formula, space group, case, method, remark, result
B4 zinc(II) oxide, -, "H–N complex (H_{i}–N_{O}), net charge 0 e", r²SCAN, "such values missed their lab check, which had only other elements", "initial-state Zn 2p BE shift vs. the perfect crystal (avg. of 3 atoms, 2.0 Å from defect center) 0.13 eV; initial-state Zn 2p core-level shift ΔE_B with respect to the perfect crystal for the atom at 2.5 Å from the defect centre 0.25 eV; initial-state Zn 2p BE shift vs. the perfect crystal (avg. of 3 atoms, 3.2 Å from defect center) 0.03 eV"
IGZO, P2/m, "Ag-on-Ga substitution (AgGa), net charge -2, row-wise ordering of Ga and Zn atoms", r²SCAN, "such values missed their lab check, which had only other elements", "initial-state Zn 2p BE shift vs. the perfect crystal (avg. of 2 atoms, 3.1 Å from defect center) -0.98 eV; initial-state Ga 2p core-level shift ΔE_B with respect to the perfect crystal for the atom at 3.2 Å from the defect centre -1.06 eV; initial-state Zn 2p BE shift vs. the perfect crystal (avg. of 2 atoms, 3.3 Å from defect center) -0.77 eV; initial-state Ga 2p BE shift vs. the perfect crystal (avg. of 2 atoms, 3.4 Å from defect center) -0.82 eV; initial-state Zn 2p BE shift vs. the perfect crystal (avg. of 2 atoms, 3.4 Å from defect center) -0.74 eV; initial-state In 3d core-level shift ΔE_B with respect to the perfect crystal for the atom at 3.6 Å from the defect centre -0.63 eV"